[transition-state theory with Eckart tunneling on ωB97M-V//ωB97X-D3(BJ)] homogeneous gas-phase protolytic reaction between Zn(C2H5)(OH) and H2O producing Zn(OH)2 and C2H6 (remark: this method missed its lab check on rates): common logarithm of the high-pressure limiting rate coefficient in cm³ molecule⁻¹ s⁻¹ at 100 °C = -25.4, common logarithm of the high-pressure limiting rate coefficient in cm³ molecule⁻¹ s⁻¹ at 200 °C = -23.0, common logarithm of the high-pressure limiting rate coefficient in cm³ molecule⁻¹ s⁻¹ at 300 °C = -21.4, common logarithm of the high-pressure limiting rate coefficient in cm³ molecule⁻¹ s⁻¹ at 400 °C = -20.1
[transition-state theory with Eckart tunneling on ωB97M-V//ωB97X-D3(BJ)] gas-phase protolysis Nb((CH3)3CN)(N(CH3)2)3 + CH3CH(CH3)OH → Nb(CH3CH(CH3)O)((CH3)3CN)(N(CH3)2)2 + HN(CH3)2 (remark: this method missed its lab check on rates; overstated, as the saddle lies below the reactants): common logarithm of the high-pressure limiting rate coefficient in cm³ molecule⁻¹ s⁻¹ at 100 °C = -12.7, common logarithm of the high-pressure limiting rate coefficient in cm³ molecule⁻¹ s⁻¹ at 200 °C = -13.5, common logarithm of the high-pressure limiting rate coefficient in cm³ molecule⁻¹ s⁻¹ at 300 °C = -13.9, common logarithm of the high-pressure limiting rate coefficient in cm³ molecule⁻¹ s⁻¹ at 400 °C = -14.2
[transition-state theory with Eckart tunneling on ωB97M-V//ωB97X-D3(BJ)] homogeneous gas-phase protolytic reaction between W(CH3O)2F4 and CH3OH producing W(CH3O)3F3 and HF (remark: this method missed its lab check on rates): common logarithm of the high-pressure limiting rate coefficient in cm³ molecule⁻¹ s⁻¹ at 100 °C = -22.3, common logarithm of the high-pressure limiting rate coefficient in cm³ molecule⁻¹ s⁻¹ at 200 °C = -20.8, common logarithm of the high-pressure limiting rate coefficient in cm³ molecule⁻¹ s⁻¹ at 300 °C = -19.8, common logarithm of the high-pressure limiting rate coefficient in cm³ molecule⁻¹ s⁻¹ at 400 °C = -19.0
[transition-state theory with Eckart tunneling on PW6B95-D3(BJ)//ωB97X-D3(BJ)] the gas-phase protolysis WH(CH3)5 + H2 → WH2(CH3)4 + CH4 (remark: the same calculation in ωB97M-V missed its lab check on rates): common logarithm of the high-pressure limiting rate coefficient in cm³ molecule⁻¹ s⁻¹ at 100 °C = -17.7, common logarithm of the high-pressure limiting rate coefficient in cm³ molecule⁻¹ s⁻¹ at 200 °C = -16.6, common logarithm of the high-pressure limiting rate coefficient in cm³ molecule⁻¹ s⁻¹ at 300 °C = -15.9, common logarithm of the high-pressure limiting rate coefficient in cm³ molecule⁻¹ s⁻¹ at 400 °C = -15.4
[transition-state theory with Eckart tunneling on CCSD(T)//ωB97X-D3(BJ)] homogeneous gas reaction in which SnH2Cl2 and AlH3 swap ligands to yield SnH3Cl and AlH2Cl (remark: not checked against measurements; part of the path wasn't followed, so the barrier may be higher; overstated, as the saddle lies below the reactants; its basis overbinds saddles with such heavy atoms, so the barrier is probably too low): common logarithm of the high-pressure limiting rate coefficient in cm³ molecule⁻¹ s⁻¹ at 100 °C = -9.4, common logarithm of the high-pressure limiting rate coefficient in cm³ molecule⁻¹ s⁻¹ at 200 °C = -9.4, common logarithm of the high-pressure limiting rate coefficient in cm³ molecule⁻¹ s⁻¹ at 300 °C = -9.5, common logarithm of the high-pressure limiting rate coefficient in cm³ molecule⁻¹ s⁻¹ at 400 °C = -9.9
[transition-state theory with Eckart tunneling on PBE0-D3(BJ)//ωB97X-D3(BJ)] gas-phase abstraction Nb((CH3)3CN)(N(CH3)2)3 + CH3 → Nb((CH3)3CN)(CH3NCH2)(N(CH3)2)2 + CH4 (remark: not checked against measurements): common logarithm of the high-pressure limiting rate coefficient in cm³ molecule⁻¹ s⁻¹ at 100 °C = -14.9, common logarithm of the high-pressure limiting rate coefficient in cm³ molecule⁻¹ s⁻¹ at 200 °C = -14.5, common logarithm of the high-pressure limiting rate coefficient in cm³ molecule⁻¹ s⁻¹ at 300 °C = -14.2, common logarithm of the high-pressure limiting rate coefficient in cm³ molecule⁻¹ s⁻¹ at 400 °C = -14.0
[transition-state theory with Eckart tunneling on r2SCAN-D4//ωB97X-D3(BJ)] gas-phase protolysis SiH3N(CH3)2 + CH3CH(CH3)OH → SiH2(N(CH3)2)(OCH(CH3)2) + H2 (remark: the same calculation in ωB97M-V missed its lab check on rates): common logarithm of the high-pressure limiting rate coefficient in cm³ molecule⁻¹ s⁻¹ at 100 °C = -29.0, common logarithm of the high-pressure limiting rate coefficient in cm³ molecule⁻¹ s⁻¹ at 200 °C = -26.4, common logarithm of the high-pressure limiting rate coefficient in cm³ molecule⁻¹ s⁻¹ at 300 °C = -24.6, common logarithm of the high-pressure limiting rate coefficient in cm³ molecule⁻¹ s⁻¹ at 400 °C = -23.3
[transition-state theory with Eckart tunneling on r2SCAN-D4//ωB97X-D3(BJ)] the gas-phase ligand exchange NbI5 + SiH2Cl2 → NbHI4 + SiHCl2I (remark: not checked against measurements): common logarithm of the high-pressure limiting rate coefficient in cm³ molecule⁻¹ s⁻¹ at 100 °C = -25.3, common logarithm of the high-pressure limiting rate coefficient in cm³ molecule⁻¹ s⁻¹ at 200 °C = -23.3, common logarithm of the high-pressure limiting rate coefficient in cm³ molecule⁻¹ s⁻¹ at 300 °C = -21.9, common logarithm of the high-pressure limiting rate coefficient in cm³ molecule⁻¹ s⁻¹ at 400 °C = -21.0